the gas-phase dissociative ionization e⁻ + tBuNHNH2 → (CH3)2CNHNH2⁺ + CH3 + 2 e⁻, parent molecule: tert-butylhydrazine by r2SCAN-D4//ωB97X-D3(BJ) => reaction threshold energy from thermochemistry at 0 K 8.22 eV
dissociation of an isolated MoF$_2$Cl$_2$ molecule into MoFCl$_2$ and F⁻ upon capture of a free electron by r2SCAN-D4//ωB97X-D3(BJ) (remark: not checked against measurements) => reaction threshold energy from thermochemistry at 0 K 1.54 eV
gas-phase dissociative ionization e⁻ + ZnEt(NH2) → ZnEt + NH2⁺ + 2 e⁻ by r2SCAN-D4//ωB97X-D3(BJ) (remark: not checked against measurements) => reaction threshold energy from thermochemistry at 0 K 14.46 eV
gas-phase dissociative electron attachment e⁻ + Bi(vinyl)3 → Bi(vinyl)2 + C2H3⁻ by CCSD(T)//ωB97X-D3(BJ) (remark: not checked against measurements) => reaction threshold energy from thermochemistry at 0 K 1.74 eV
the gas-phase dissociative ionization e⁻ + ReO(NH2) → ReO + NH2⁺ + 2 e⁻ by CCSD(T)//ωB97X-D3(BJ) (remark: not checked against measurements; some of this molecule's thresholds have a large triples correction; a ground state's spin is unsure; lacks the spin-orbit correction) => reaction threshold energy from thermochemistry at 0 K 15.24 eV
gas-phase dissociative ionization e⁻ + MgCl(OSiMe3) → MgCl + OSiMe3⁺ (rearranged) + 2 e⁻ by B2GP-PLYP-D3(BJ)//ωB97X-D3(BJ) (remark: not checked against measurements) => reaction threshold energy from thermochemistry at 0 K 10.88 eV
gas-phase dissociative ionization e⁻ + GeEt3Cl → GeEt2Cl + C2H5⁺ + 2 e⁻ by ωB97M-V//ωB97X-D3(BJ) (remark: not checked against measurements) => reaction threshold energy from thermochemistry at 0 K 11.24 eV
fragmentation of a free VH molecule into atomic vanadium and the H⁻ anion upon electron capture by r2SCAN-D4//ωB97X-D3(BJ) (remark: not checked against measurements; a ground state's spin is unsure) => reaction threshold energy from thermochemistry at 0 K 2.38 eV
electron-induced heterolysis GeO(OH)$_2$ → GeO(OH)⁺ + OH⁻ in the gas phase by CCSD(T)//ωB97X-D3(BJ) (remark: not checked against measurements) => reaction threshold energy from thermochemistry at 0 K 11.48 eV
reaction SnH$_2$I(g) + e⁻ → SnH$_2$⁺(g, loosely bound complex) + I(g) + 2e⁻ by B2GP-PLYP-D3(BJ)//ωB97X-D3(BJ) (remark: not checked against measurements) => reaction threshold energy from thermochemistry at 0 K 9.37 eV
PHF⁻ + H dissociation channel of electron attachment to an isolated PH$_2$F molecule by CCSD(T)//ωB97X-D3(BJ) (remark: not checked against measurements) => reaction threshold energy from thermochemistry at 0 K 2.29 eV
gas-phase dissociative ionization e⁻ + BCl(NMe2) → B(NMe2) + Cl⁺ + 2 e⁻ by r2SCAN-D4//ωB97X-D3(BJ) (remark: not checked against measurements) => reaction threshold energy from thermochemistry at 0 K 17.17 eV
gas-phase dissociative electron attachment e⁻ + Hacnac → CH3C(O)CHC(CH3)NH + CH3⁻, parent molecule: 4-methylamino-3-penten-2-one by CCSD(T)//ωB97X-D3(BJ) (remark: not checked against measurements) => reaction threshold energy from thermochemistry at 0 K 3.25 eV
gas-phase ion-pair formation e⁻ + InMe2Ph → InMe2⁺ + Ph⁻ + e⁻ by r2SCAN-D4//ωB97X-D3(BJ) (remark: not checked against measurements) => reaction threshold energy from thermochemistry at 0 K 7.91 eV
gas-phase dissociative electron attachment e⁻ + Ir(acac)(C2H4) → Ir(C2H4)⁻ + acac, acac: acetylacetonato by r2SCAN-D4//ωB97X-D3(BJ) (remark: not checked against measurements; a ground state's spin is unsure) => reaction threshold energy from thermochemistry at 0 K 3.06 eV
F-atom loss on electron ionization of gaseous CHFClBr (products: CHClBr⁺ + F + 2 e⁻) by PBE0-D3(BJ)//ωB97X-D3(BJ) => reaction threshold energy from thermochemistry at 0 K 12.69 eV
Br-atom loss on electron ionization of gaseous HfBr$_2$ (products: HfBr⁺ + Br + 2 e⁻) by ωB97M-V//ωB97X-D3(BJ) (remark: not checked against measurements; spin-contaminated) => reaction threshold energy from thermochemistry at 0 K 11.45 eV
gas-phase dissociative ionization e⁻ + InMe2(NiPr2) → InMe2⁺ + NiPr2 + 2 e⁻ by PBE0-D3(BJ)//ωB97X-D3(BJ) (remark: not checked against measurements) => reaction threshold energy from thermochemistry at 0 K 8.31 eV
gas-phase dissociative electron attachment e⁻ + ZnEt2(NCMe) → ZnEt(NCMe) + C2H5⁻, NCMe: acetonitrile by PBE0-D3(BJ)//ωB97X-D3(BJ) (remark: not checked against measurements) => reaction threshold energy from thermochemistry at 0 K 3.03 eV
F-atom loss on electron ionization of gaseous SnF(OH) (products: Sn(OH)⁺ + F + 2 e⁻) by r2SCAN-D4//ωB97X-D3(BJ) (remark: not checked against measurements) => reaction threshold energy from thermochemistry at 0 K 12.13 eV
reaction SeH(CF$_3$)(g) + e⁻ → SeH(g) + CF$_3$⁻(g) by r2SCAN-D4//ωB97X-D3(BJ) (remark: not checked against measurements) => reaction threshold energy from thermochemistry at 0 K 1.08 eV
gas-phase dissociative ionization e⁻ + MeSO3H → CH3SO3 + H⁺ + 2 e⁻, parent molecule: methanesulfonic acid by r2SCAN-D4//ωB97X-D3(BJ) (remark: not checked against measurements) => reaction threshold energy from thermochemistry at 0 K 17.79 eV
gas-phase dissociative electron attachment e⁻ + Ni(MeCp)F → NiF⁻ + MeCp by B2GP-PLYP-D3(BJ)//ωB97X-D3(BJ) (remark: not checked against measurements; a ground state's spin is unsure) => reaction threshold energy from thermochemistry at 0 K 2.15 eV
gas-phase ion-pair formation e⁻ + ZnCp → Zn⁺ + Cp⁻ + e⁻ by PBE0-D3(BJ)//ωB97X-D3(BJ) (remark: not checked against measurements) => reaction threshold energy from thermochemistry at 0 K 8.27 eV
the gas-phase ion-pair formation e⁻ + AlEt2Cl → AlEt2⁺ + Cl⁻ + e⁻ by ωB97M-V//ωB97X-D3(BJ) (remark: not checked against measurements) => reaction threshold energy from thermochemistry at 0 K 7.68 eV
gas-phase dissociative ionization e⁻ + Nb(OMe)2 → Nb(OMe) + OCH3⁺ (rearranged) + 2 e⁻ by ωB97M-V//ωB97X-D3(BJ) (remark: not checked against measurements) => reaction threshold energy from thermochemistry at 0 K 12.30 eV
gas-phase electron-impact dissociative ionization Ru(PF$_3$)$_2$ + e⁻ → PF$_3$⁺ + Ru(PF$_3$) + 2e⁻ by B2GP-PLYP-D3(BJ)//ωB97X-D3(BJ) (remark: not checked against measurements; a ground state's spin is unsure) => reaction threshold energy from thermochemistry at 0 K 13.01 eV
the gas-phase dissociative electron attachment e⁻ + MoO2Br → MoOBr + O⁻ by ωB97M-V//ωB97X-D3(BJ) (remark: not checked against measurements; unsure, as CCSD(T) disagrees) => reaction threshold energy from thermochemistry at 0 K 4.57 eV
gas-phase dissociative electron attachment e⁻ + Mo(NtBu)F → MoF + NtBu⁻ by r2SCAN-D4//ωB97X-D3(BJ) (remark: not checked against measurements) => reaction threshold energy from thermochemistry at 0 K 4.42 eV
formation of the H⁺/HOPO$_2$OH⁻ ion pair in electron collisions with free H$_3$PO$_4$ molecules, parent molecule: phosphoric acid by B2GP-PLYP-D3(BJ)//ωB97X-D3(BJ) (remark: not checked against measurements) => reaction threshold energy from thermochemistry at 0 K 14.13 eV
gas-phase ion-pair formation e⁻ + AlMe2(NiPr2) → AlMe(NiPr2)⁺ + CH3⁻ + e⁻ by ωB97M-V//ωB97X-D3(BJ) (remark: not checked against measurements) => reaction threshold energy from thermochemistry at 0 K 8.97 eV
ionizing electron collision that splits a free CaS molecule to give S + Ca⁺ + 2e by CCSD(T)//ωB97X-D3(BJ) (remark: not checked against measurements) => reaction threshold energy from thermochemistry at 0 K 9.29 eV